Simulation summary

At the r2SCAN level, Rh$_{3}$In$_{4}$ (space group No. 166) shows a DOS near E$_{F}$ (about ±0.2 eV) of 0.484 states/eV per atom.
At the SG4 level, Sr$_{4}$PSbICl (space group No. 2) (P$\bar{1}$-ordered) (remark: doubtful: it includes the strain energy of another functional's geometry) shows an energy relative to the ordered P2/m structure of -4.173 meV/atom.
According to PET-OMat-S (machine-learned potential), Ti$_{2}$TaMoNi$_{2}$ (space group No. 99) (remark: without LO-TO splitting) has a top zone-centre optical mode of 248 cm-1.
According to PET-OMat-S (machine-learned potential), Ga2PAs (space group Cm) (+3% biaxial strain in the (010) plane) has a strain-induced change in total energy of 17.63 meV/atom and an average in-plane stress (tensile positive) of 4.067 GPa.
According to r2SCAN, ordered InAs$_{0.5}$P$_{0.5}$ (space group No. 26) has a volume per atom of 27.1 Å³/atom.
At the PBEsol level, BaPtTeS6 (space group P-31c) shows an E$_{f}$ of -0.47 eV/atom.
According to HSE06, SrGaTaO$_{5}$ (space group No. 15) (-0.75% [010] uniaxial strain) has a distance from gallium to the furthest atom in its first coordination sphere of 1.843 Å and an average transverse strain of 0.230 %.
According to Stillinger-Weber (force field), Cd$_{2}$ZnSSe$_{2}$ (space group No. 36) (uniaxially strained by +2.4% along [100], zero transverse strain) has a strain-induced change in total energy of 4.488 meV/atom and a tension-positive uniaxial stress of 2.373 GPa.
At the PBEsol level, NiAg2CuO4 (space group P2/m) (+0.5% biaxial strain in the (001) plane) (remark: doubtful) shows a volume per atom of 11.5 Å³/atom.
According to BEEF-vdW, Ca$_{3}$Fe$_{2}$O$_{4}$Cl$_{2}$ (space group No. 139) has a DOS near E$_{F}$ (about ±0.4 eV) of 0.326 states/eV per atom, a spin polarisation near the Fermi level of -63.11 % and a largest on-site spin moment of 3.049 μ_B.
According to r2SCAN, RbCN (space group No. 59) has a bulk modulus B$_{0}$ of 15 GPa.
According to PBEsol, elpasolite Cs$_{2}$NaInBr$_{6}$ has a volume per atom of 34.0 Å³/atom.
At the HSE06+D3(BJ) level, HfZrI$_{4}$Cl$_{2}$ (space group No. 5) ((001)-plane biaxial strain: +1%) shows a calculated lowest direct bandgap of 0.741 eV.
At the r2SCAN level, Sn$_{8}$GePb$_{7}$ (space group No. 81) shows a cell parameter a of 6.682 Å, a lattice constant c of 13.38 Å, a density of 6.870 g/cc, an average nearest-neighbor distance ⟨d$_{NN}$⟩ of 2.849 Å, a smallest first-neighbour distance of lead of 2.784 Å and a distance from lead to the furthest atom in its first coordination sphere of 2.982 Å.
At the LDA level, In$_{3}$GaN$_{3}$Sb (space group No. 156) shows a DOS near E$_{F}$ (about ±0.2 eV) of 0.204 states/eV per atom.
According to HSE06, RbKNaSb (space group No. 187) has a volume per atom of 39.8 Å³/atom.
According to N12-SX, Mg4TeSeS10 (space group P-1, #2) (3 GPa) has a DOS near E$_{F}$ (about ±0.4 eV) of 0.126 states/eV per atom.
At the PET-OMAD-S (machine-learned potential) level, MgScPt4Ge2 (space group Amm2) shows an E$_{f}$ of -0.81 eV/atom.
At the r2SCAN level, LuGeNO$_{2}$ (space group No. 74) shows a calculated E$_{g}$ of 2.03 eV.
According to MACE-MPA-0 (machine-learned potential), TiCoPtAl (space group No. 93) has a lowest zone-centre optic mode frequency (negative when imaginary) of 24.07 cm-1.
At the LDA level, Cu$_{4}$Si (space group No. 87) shows a DOS near E$_{F}$ (about ±0.2 eV) of 0.253 states/eV per atom.
According to SevenNet-l3i5 (machine-learned potential), Zr$_{2}$FeAs$_{2}$ (space group No. 194) (remark: doubtful: it relaxed to a cell whose proportions differ from the given one's by over 8%) has a lowest zone-centre optic mode frequency (negative when imaginary) of -61.45 cm-1.
At the v2-sregTM level, FePd$_{3}$Ni$_{4}$ (space group No. 139) shows a DOS near E$_{F}$ (about ±0.2 eV) of 0.813 states/eV per atom, a spin polarisation near the Fermi level of -60.43 % and a largest on-site spin moment of 3.057 μ_B.
According to r2SCAN, CaPbSeO$_{6}$ (space group No. 149) has a bulk modulus B$_{0}$ of 103 GPa.
At the r²SCAN-L level, InScPt$_{2}$Ga$_{2}$ (space group No. 164) shows a DOS near E$_{F}$ (about ±0.2 eV) of 0.454 states/eV per atom.
According to MACE-MPA-0 (machine-learned potential), V2NiRh (space group Cmcm) (+3% uniaxial strain along [100], other dimensions held) has a strain-induced change in total energy of 7.578 meV/atom and a tension-positive uniaxial stress of 6.058 GPa.
At the r2SCAN level, Cu$_{6}$SnO$_{8}$ (space group No. 225) (P = 3 GPa) shows a DOS near E$_{F}$ (about ±0.4 eV) of 0.426 states/eV per atom.
At the WC level, Pb2Sn3O8 (space group C2/m) shows a calculated lowest direct bandgap of 2.267 eV.
According to MACE-MPA-0 (machine-learned potential), Ag$_{4}$Ir$_{5}$ (space group No. 139) has a second-order elastic constant C$_{44}$ of 60.15 GPa, a ν (Hill average) of 0.304, a speed of sound (longitudinal, polycrystalline) of 4.127 km/s, a shear sound speed (polycrystalline) of 2.192 km/s and a Debye characteristic temperature from elastic data of 290.6 K.
At the r2SCAN level, Pu2Au2In (space group P4/mbm) (remark: not the ground state) shows a volume per atom of 24.9 Å³/atom.
According to PET-OMat-S (machine-learned potential), RuCuAl$_{3}$ (space group No. 107) has a bulk modulus B$_{0}$ of 142 GPa.
At the PBEsol level, Mg$_{2}$In$_{3}$MnS$_{8}$ (space group No. 166) shows a volume per atom of 21.3 Å³/atom.